Calculated properties

At the ωB97M-V//ωB97X-D3(BJ) level, the gas-phase ion-pair formation e⁻ + AlH(SiMe3) → Al(SiMe3)⁺ + H⁻ + e⁻ (remark: not checked against measurements) shows a thermodynamic threshold energy at 0 K of 7.93 eV.
According to PBE0-D3(BJ)//ωB97X-D3(BJ), the gas-phase dissociative ionization e⁻ + MeCHO → CH2CHO + H⁺ + 2 e⁻ (parent molecule: acetaldehyde) has a thermodynamic threshold energy at 0 K of 17.52 eV.
At the r2SCAN-D4//ωB97X-D3(BJ) level, the gas-phase dissociative ionization e⁻ + WPhF5 → WF5 + Ph⁺ + 2 e⁻ (remark: not checked against measurements) shows a thermodynamic threshold energy at 0 K of 10.87 eV.
According to ωB97M-V//ωB97X-D3(BJ), the gas-phase ion-pair formation e⁻ + MoO(acac)2 → Mo(acac)2⁺ + O⁻ + e⁻ (acac: acetylacetonato) (remark: not checked against measurements) has a thermodynamic threshold energy at 0 K of 10.55 eV.
At the B2GP-PLYP-D3(BJ)//ωB97X-D3(BJ) level, the gas-phase dissociative ionization e⁻ + GeMe2 → GeMe + CH3⁺ + 2 e⁻ (remark: not checked against measurements; a structure keeps a stray imaginary mode) shows a thermodynamic threshold energy at 0 K of 12.46 eV.
According to ωB97M-V//ωB97X-D3(BJ), the gas-phase ion-pair formation e⁻ + MeC≡CMe → CH3CC⁻ + CH3⁺ + e⁻ (parent molecule: 2-butyne) (remark: not checked against measurements) has a thermodynamic threshold energy at 0 K of 12.37 eV.
At the B2GP-PLYP-D3(BJ)//ωB97X-D3(BJ) level, dissociative electron ionisation of an isolated CuBr molecule (products: Cu, Br⁺, 2 e⁻) (remark: not checked against measurements; includes a large, rough spin-orbit shift) shows a thermodynamic threshold energy at 0 K of 14.88 eV.
At the CCSD(T)//ωB97X-D3(BJ) level, the gas-phase dissociative electron attachment e⁻ + TaCl3(OH) → TaCl2(OH)⁻ + Cl (remark: not checked against measurements) shows a thermodynamic threshold energy at 0 K of 3.16 eV.